Formula, System, Theory, Remark, Result
unsupported 2-cation-layer (111) slab cleaved from ferroelectric o-ZrO2 (Pca21), "polar axis [001], H2O-covered surfaces (4 H2O/46 Å² each)", r2SCAN on r2SCAN+rVV10 geometries, not checked against measurements; includes the effect of the field from its faces' net charge, "slab energy in excess of the bulk crystal and free H2O at 0 K, divided by the total area of both surfaces -0.305 J/m²; relative energy (references: bulk monoclinic P21/c and free H2O, 0 K) -167.8 meV per cation"
unsupported 8-cation-layer (101) slab cleaved from ferroelectric o-Hf0.5Zr0.5O2 (Pca21), "pristine surfaces, after in-plane lattice relaxation, polar axis [001], Hf and Zr occupying alternate planes, areas and face polarity assigned from the unrelaxed cut", HSE06 on r2SCAN+rVV10 geometries, "not checked against measurements; the film left that phase as it relaxed, and what it became depends on the search", "surface excess energy per unit area relative to the parent crystal, averaged over both sides 1.046 J/m²; total energy relative to the bulk m-phase (P21/c) 366.9 meV per cation; vacuum level offset ΔE_vac (positive polar face minus negative polar face) 0.19 eV"